We ran PBEsol on ordered Ga₁.₅Al₀.₅Se₀.₅Te₂.₅ (Cm, No. 8) and found that its formation energy is -0.3 eV per atom.
When Sc₆TeSSe (Cm, No. 8) is calculated with PET-MAD-S 1.6 (machine-learned potential), the formation energy is -1.1 eV per atom.
We ran r²SCAN+D3(BJ) on Nb₃Ga₂C (P4₁32, No. 213) and found that its formation energy is -0.6 eV per atom.
When Ga₆PSb₃As₂ (C2, No. 5) is calculated with r²SCAN, the formation energy is -0.3 eV per atom.
When Mg₂Zn₅O₇ (R3̄m, No. 166) is calculated with HSE06 (remark: doubtful: it includes the strain energy of another functional's geometry), the formation energy is -1.8 eV per atom.
When Pb2HgO2Cl2 (C2/m) is calculated with SevenNet-l3i5 (machine-learned potential), the formation energy is -1.0 eV per atom.
When V₂Ni₃PtSi₆ (Fmm2, No. 42) is calculated with optPBE-vdW (remark: doubtful: it includes the strain energy of another functional's geometry), the formation energy is -0.3 eV per atom.
We ran BLYP on SnSi8C (Cm) (remark: doubtful: it includes the strain energy of another functional's geometry) and found that its formation energy is 0.2 eV per atom.
When ZnCuSn2O6 (R3) is calculated with SevenNet-l3i5 (machine-learned potential), the formation energy is -1.3 eV per atom.
When Ni2Cu3Ag3Al2 (Pm) is calculated with MS-B86bl (remark: doubtful: it includes the strain energy of another functional's geometry), the formation energy is 0.1 eV per atom.
When LiBaP (P6₃/mmc, No. 194) is calculated with HSE06, the formation energy is -1.0 eV per atom.
When Cr3Pt2Au3 (Cmmm) is calculated with r²SCAN (remark: not the ground state), the formation energy is -0.1 eV per atom.
In experiments on In2O3 (R-3c), the formation enthalpy is -925.92 kJ/mol (α, 298 K). We ran PBEsol on corundum-type indium oxide and found that its formation energy is -1.7 eV per atom.
We ran PBEsol on FeCo₂Pt₅Ni₂ (P4/mmm, No. 123) and found that its formation energy is -0.1 eV per atom.
Experimentally, MgTe (wurtzite (B4), P63mc) has a formation enthalpy of -208 kJ/mol (298 K). When magnesium telluride (MgTe) (R3̄m, No. 166) is calculated with PET-MAD-S 1.6+D3(BJ) (machine-learned potential), the formation energy is -1.0 eV per atom.
We ran HSE06 on Hg₂SiTe₄ (I4̄2m, No. 121) and found that its formation energy is -0.2 eV per atom.
When RuBiAs (P21/c) is calculated with SG4 (remark: doubtful: it includes the strain energy of another functional's geometry), the formation energy is -0.1 eV per atom.
When Pt₂Co₅Cu (Cmmm, No. 65) is calculated with r²SCAN, the formation energy is 0.0 eV per atom.
When BaPd3Ga4 (P4/mmm) is calculated with LDA, the formation energy is -0.6 eV per atom.
We ran r²SCAN on Al3Ga5As7Sb (Pm) and found that its formation energy is -0.5 eV per atom.
Measurements on CoSe2 (phase not stated) find a formation enthalpy of -105.5 kJ/mol (298 K). We ran LDA on orthorhombic cobalt diselenide (remark: doubtful: it includes the strain energy of another functional's geometry) and found that its formation energy is -0.4 eV per atom.
When Fe₃Co₂Pt (P3̄m1, No. 164) is calculated with SevenNet-l3i5 (machine-learned potential), the formation energy is -0.2 eV per atom.
We ran PBEsol on BiIn3S6 (P21/m) and found that its formation energy is -0.5 eV per atom.
When Cr₃Rh₄ (C2/m, No. 12) is calculated with HSE06, the formation energy is 0.5 eV per atom.